Ba5SbP2 (I4/mcm, tetragonal) by r2SCAN+rVV10 => saturation magnetic polarisation Js 0.039 T, spin polarization of the density of states at the Fermi level 82 %
Rb2U3NpO12 (R-3m, rhombohedral) by r2SCAN meta-GGA => saturation magnetic polarisation Js 0.034 T, spin polarization of the density of states at the Fermi level 100 %
Mn2Fe3Sb(PO4)6 (R3, rhombohedral) by r2SCAN+U => saturation magnetic polarisation Js 0.13 T
Li6Ru2O7 (P-1, triclinic) by r2SCAN meta-GGA => saturation magnetic polarisation Js 0.34 T
Ce5YN6 (C2/m) by r2SCAN meta-GGA => saturation magnetic polarisation Js 0.20 T, spin polarization of the density of states at the Fermi level 70 %
Ta3Co3N (Fd-3m) by r2SCAN meta-GGA => saturation magnetic polarisation Js 0.61 T, spin polarization of the density of states at the Fermi level 3 %
MnCo5 (Cmmm, orthorhombic) by r2SCAN meta-GGA => saturation magnetic polarisation Js 2.20 T, spin polarization of the density of states at the Fermi level -62 %
Y4CuIn (C2/c, monoclinic) by r2SCAN meta-GGA => saturation magnetic polarisation Js 0.037 T, spin polarization of the density of states at the Fermi level 26 %
NaPaPuS4 (Imma, orthorhombic) by r2SCAN+rVV10 => saturation magnetic polarisation Js 0.36 T
Cs4CoCl6 (Cc, monoclinic) by r2SCAN+U+rVV10 => saturation magnetic polarisation Js 0.087 T
Ba6As2PO (P2_1/c, monoclinic) by r2SCAN+rVV10 => saturation magnetic polarisation Js 0.034 T, spin polarization of the density of states at the Fermi level 94 %
La8BiSb5 (I-4, tetragonal) by r2SCAN+rVV10 => saturation magnetic polarisation Js 0.041 T, spin polarization of the density of states at the Fermi level -4 %
MoNi3Pt (P-1, triclinic) by r2SCAN meta-GGA => saturation magnetic polarisation Js 0.20 T, spin polarization of the density of states at the Fermi level -38 %
Ra2FePuO6 (Fm-3m, cubic) by r2SCAN+U => saturation magnetic polarisation Js 0.62 T
NpRhIr2B2 (Cmmm, orthorhombic) by r2SCAN meta-GGA => saturation magnetic polarisation Js 0.55 T, spin polarization of the density of states at the Fermi level 17 %
Co2Fe3Nb(PO4)6 (R3, rhombohedral) by r2SCAN+U => saturation magnetic polarisation Js 0.026 T